Relaxed structures from a DFT study of HfCp2Cl2 adsorbed on α-cristobalite SiO2(101) with 2.4 OSiMe3 and 2.4 OH per nm²

They can include metastable forms and reference structures, such as a clean host or a free molecule. Learned potentials proposed many of the starting structures, and made any amorphous part.

A slab (C22Cl2H58HfO64Si36), relaxed in r2SCAN+rVV10 with the first 40 atoms held:
183
Lattice="12.8567 0 0 -2.0524 12.6918 0 0 0 33" pbc="T T F"
H 7.08 2.814 5
H 3.353 5.987 5
H -0.375 9.16 5
H 8.755 12.333 5
H 1.73 0.184 5.474
H 10.859 3.357 5.474
H 7.132 6.53 5.474
H 3.405 9.703 5.474
O 5.86 1.102 6.332
O 2.133 4.275 6.332
O 11.262 7.448 6.332
O 7.535 10.621 6.332
Si 6.589 2.542 6.355
Si 2.862 5.715 6.355
Si -0.866 8.888 6.355
Si 8.264 12.061 6.355
Si 2.254 0.294 6.843
O 9.267 0.518 6.773
Si 11.383 3.467 6.843
O 5.539 3.691 6.773
Si 7.656 6.64 6.843
O 1.812 6.864 6.773
Si 3.929 9.813 6.843
O 10.941 10.037 6.773
O 0 2.816 6.898
O 9.129 5.989 6.898
O 5.402 9.162 6.898
O 1.675 12.335 6.898
Si 5.232 0.017 7.345
O 2.383 1.84 7.29
Si 1.505 3.19 7.345
O 11.512 5.013 7.29
Si 10.634 6.363 7.345
O 7.785 8.186 7.29
Si 6.907 9.536 7.345
O 4.058 11.358 7.29
O 7.806 2.577 7.414
O 4.078 5.75 7.414
O 0.351 8.923 7.414
O 9.48 12.096 7.414
Si 9.103 1.722 7.833
Si 5.377 4.892 7.847
Si 1.648 8.069 7.839
O 10.411 2.671 7.866
O 6.681 5.846 7.866
O 2.957 9.016 7.866
Si 10.777 11.234 7.856
O -0.774 12.19 7.865
O 5.287 0.626 8.838
O 10.685 7.004 8.825
O 6.93 10.153 8.847
O 1.519 3.798 8.852
O 8.873 1.123 9.307
O 5.187 4.298 9.336
O 1.428 7.487 9.324
O 10.583 10.645 9.348
O 9.573 5.088 10.199
Si 4.816 0.203 10.322
O 0.453 1.903 10.308
Si 10.223 6.566 10.305
O 5.827 8.256 10.259
Si 6.482 9.731 10.341
O 2.077 11.432 10.253
Si 1.097 3.384 10.358
O 11.072 0.566 10.661
Si 9.584 1.174 10.749
O 3.608 6.931 10.707
O 3.718 1.264 10.839
O 7.361 3.773 10.775
Si 5.853 4.344 10.808
Si 2.118 7.54 10.781
O 9.11 7.597 10.85
O -0.135 10.097 10.817
Si -1.643 10.676 10.841
O 5.383 10.761 10.933
O 0 4.411 10.962
O 6.07 0.247 11.335
Si 12.525 0.889 11.3
O 9.694 2.69 11.309
O 2.377 3.446 11.343
Si 8.873 4.08 11.259
O 11.487 6.609 11.304
Si 5.084 7.246 11.283
Si 1.367 10.434 11.317
O 5.91 5.861 11.38
O 2.204 9.049 11.364
O 7.735 9.765 11.356
O -1.569 12.192 11.412
O 8.69 0.286 11.744
Si 3.619 2.532 11.833
O 4.967 3.424 11.79
O 1.235 6.634 11.77
O 10.311 9.759 11.814
Si -0.117 5.755 11.861
Si 8.971 8.855 11.865
Si 5.292 12.09 11.855
O 12.411 1.502 12.798
O 8.958 4.688 12.76
O 5.048 7.85 12.789
O 1.416 11.052 12.816
H 12.024 2.378 12.895
H 8.503 5.516 12.943
H 4.673 8.726 12.922
H 0.989 11.899 12.979
O 3.393 1.982 13.327
O 8.709 8.286 13.337
O -0.328 5.399 13.414
O 5.133 11.714 13.411
H -0.06 8.5 13.547
H 7.607 2.188 13.653
H 5.931 1.721 13.937
H 11.102 8.15 13.883
H 6.67 6.058 14.108
H 9.894 0.398 14.216
H 0.972 3.627 14.236
H 3.892 4.945 14.221
C -0.749 8.099 14.296
H 6.472 9.927 14.261
C 6.933 1.705 14.367
H 2.196 6.868 14.559
H 5.251 3.954 14.745
Si 5.46 12.665 14.749
Si 3.16 2.651 14.832
Si -0.218 6.379 14.765
Si 7.995 8.045 14.817
C 4.204 4.189 14.946
C 7.351 6.299 14.929
H 0.802 2.032 14.976
C 1.348 2.977 15.027
H 8.126 5.534 14.991
C 9.34 0.06 15.095
C 6.595 9.235 15.093
H 5.65 8.708 15.229
H -0.711 8.776 15.154
H 6.929 2.322 15.27
C 1.541 6.515 15.36
H 7.729 11.814 15.431
H 10.553 5.409 15.689
H 1.947 5.581 15.743
H 6.759 6.228 15.848
H 9.511 0.798 15.887
H 4.146 4.646 15.938
H 3.498 11.672 15.876
Cl 10.843 11.96 15.859
H 3.053 0.498 16.038
H 4.721 1.088 15.967
H 1.128 3.457 15.982
C 11.578 5.534 16.043
H 9.684 9.346 16.029
H 6.794 9.821 15.992
C 3.683 1.39 16.098
H 10.098 7.625 16.07
C 9.277 8.337 16.125
H 11.979 4.538 16.244
H 1.585 7.254 16.166
C 4.524 11.904 16.169
H 11.793 1.911 16.521
H 4.995 10.977 16.495
H 11.551 6.077 16.99
H 4.489 12.579 17.028
H 3.59 1.804 17.107
H 8.814 8.261 17.112
H 0.381 10.78 17.081
C 11.992 1.741 17.567
H 1.341 2.049 17.701
H 11.318 9.048 17.789
C -0.13 10.755 18.031
C 0.412 1.799 18.187
Hf 10.596 12.09 18.24
H 10.009 1.157 18.368
C -1.137 9.838 18.405
C 11.057 1.345 18.536
Cl 8.49 10.953 18.484
C 0.04 11.678 19.085
H 0.734 12.504 19.096
C 0.246 1.472 19.552
C -1.566 10.17 19.711
C 11.743 1.158 19.765
C -0.851 11.308 20.133
H 1.029 1.447 20.293
H 10.513 9.669 20.266
H 11.3 0.836 20.695
H -0.95 11.8 21.088

A slab (C22Cl2H58HfO64Si36), relaxed in r2SCAN+rVV10 with the first 40 atoms held:
183
Lattice="12.8567 0 0 -2.0524 12.6918 0 0 0 33" pbc="T T F"
H 7.08 2.814 5
H 3.353 5.987 5
H -0.375 9.16 5
H 8.755 12.333 5
H 1.73 0.184 5.474
H 10.859 3.357 5.474
H 7.132 6.53 5.474
H 3.405 9.703 5.474
O 5.86 1.102 6.332
O 2.133 4.275 6.332
O 11.262 7.448 6.332
O 7.535 10.621 6.332
Si 6.589 2.542 6.355
Si 2.862 5.715 6.355
Si -0.866 8.888 6.355
Si 8.264 12.061 6.355
Si 2.254 0.294 6.843
O 9.267 0.518 6.773
Si 11.383 3.467 6.843
O 5.539 3.691 6.773
Si 7.656 6.64 6.843
O 1.812 6.864 6.773
Si 3.929 9.813 6.843
O 10.941 10.037 6.773
O 0 2.816 6.898
O 9.129 5.989 6.898
O 5.402 9.162 6.898
O 1.675 12.335 6.898
Si 5.232 0.017 7.345
O 2.383 1.84 7.29
Si 1.505 3.19 7.345
O 11.512 5.013 7.29
Si 10.634 6.363 7.345
O 7.785 8.186 7.29
Si 6.907 9.536 7.345
O 4.058 11.358 7.29
O 7.806 2.577 7.414
O 4.078 5.75 7.414
O 0.351 8.923 7.414
O 9.48 12.096 7.414
Si 9.103 1.722 7.834
Si 5.377 4.892 7.846
Si 1.648 8.069 7.839
O 10.41 2.671 7.866
O 6.681 5.846 7.866
O 2.957 9.016 7.866
Si 10.777 11.234 7.856
O -0.774 12.19 7.865
O 5.28 0.626 8.839
O 10.683 7.006 8.824
O 6.932 10.155 8.845
O 1.518 3.799 8.852
O 8.875 1.122 9.308
O 5.187 4.297 9.334
O 1.429 7.487 9.324
O 10.584 10.644 9.348
O 9.585 5.085 10.201
Si 4.821 0.198 10.326
O 0.464 1.899 10.308
Si 10.23 6.566 10.307
O 5.837 8.252 10.257
Si 6.488 9.73 10.339
O 2.087 11.426 10.258
Si 1.104 3.382 10.36
O 11.08 0.567 10.657
Si 9.59 1.171 10.75
O 3.615 6.931 10.697
O 7.368 3.772 10.761
Si 5.86 4.34 10.803
Si 2.124 7.537 10.778
O -0.131 10.094 10.813
Si -1.639 10.673 10.84
O 3.721 1.251 10.858
O 9.116 7.591 10.861
O 5.388 10.758 10.93
O 0.007 4.402 10.973
O 6.084 0.249 11.329
Si 12.532 0.887 11.3
O 9.697 2.687 11.31
O 2.39 3.445 11.336
Si 8.877 4.078 11.255
O 11.501 6.61 11.296
Si 5.09 7.241 11.277
O 7.742 9.766 11.35
Si 1.37 10.428 11.319
O 5.914 5.856 11.378
O 2.207 9.044 11.367
O -1.563 12.189 11.412
O 8.702 0.28 11.747
Si 3.627 2.531 11.838
O 4.98 3.414 11.784
O 1.249 6.624 11.768
O 10.315 9.757 11.815
Si -0.109 5.753 11.861
Si 8.973 8.855 11.867
Si 5.301 12.088 11.853
O 12.42 1.5 12.797
O 8.95 4.685 12.757
O 5.049 7.845 12.784
O 1.412 11.046 12.819
H 12.025 2.372 12.896
H 8.491 5.511 12.936
H 4.679 8.723 12.915
H 0.97 11.887 12.979
O 3.397 2.002 13.34
O 8.696 8.296 13.34
O -0.326 5.412 13.417
O 5.136 11.706 13.406
H -0.054 8.504 13.509
H 7.634 2.158 13.666
H 5.942 1.735 13.926
H 11.108 8.174 13.866
H 3.871 4.999 14.124
H 0.962 3.646 14.246
H 6.699 6.039 14.154
H 9.869 0.385 14.344
C -0.74 8.12 14.27
H 6.438 9.915 14.304
C 6.938 1.696 14.371
H 2.201 6.877 14.56
H 5.244 4.035 14.661
Si 3.175 2.716 14.826
Si -0.217 6.403 14.759
Si 7.999 8.05 14.826
Si 5.418 12.643 14.763
C 4.199 4.271 14.871
H 0.83 2.052 14.998
C 1.358 3.008 15.038
H 8.188 5.538 14.995
C 7.398 6.29 14.957
H -0.686 8.81 15.116
C 6.559 9.191 15.109
C 9.283 0.008 15.186
H 5.627 8.63 15.196
H 6.936 2.318 15.271
C 1.538 6.544 15.363
H 7.657 11.744 15.487
H 10.543 5.46 15.685
H 4.154 4.761 15.846
H 1.938 5.618 15.771
H 3.374 11.725 15.796
Cl 10.82 12.035 15.828
H 6.832 6.208 15.89
H 9.431 0.703 16.02
H 4.787 1.233 15.996
H 1.136 3.49 15.992
C 11.57 5.573 16.039
H 9.659 9.412 16.01
H 6.714 9.744 16.038
H 3.134 0.613 16.124
C 3.746 1.519 16.133
H 10.125 7.705 16.055
C 9.284 8.391 16.117
C 4.407 11.865 16.12
H 11.96 4.573 16.239
H 1.577 7.302 16.152
H 4.808 10.886 16.382
H 11.843 1.956 16.683
H 0.463 10.832 16.799
H 11.55 6.116 16.987
H 4.403 12.478 17.025
H 3.662 1.977 17.123
H 8.84 8.309 17.112
H -1.389 9.055 17.572
C 12.12 1.745 17.703
H 1.472 2.054 17.685
C 0.028 10.76 17.784
C 0.582 1.78 18.228
C -0.943 9.818 18.191
Hf 10.772 12.069 18.224
H 10.203 1.117 18.622
Cl 8.695 10.917 18.603
C 11.26 1.304 18.721
C 0.276 11.633 18.863
H 0.966 12.463 18.857
C -1.27 10.086 19.541
C 0.519 1.395 19.586
C 12.036 1.068 19.887
C -0.53 11.21 19.958
H 10.857 9.554 20.129
H 1.355 1.34 20.265
H 11.66 0.706 20.832
H -0.563 11.659 20.939
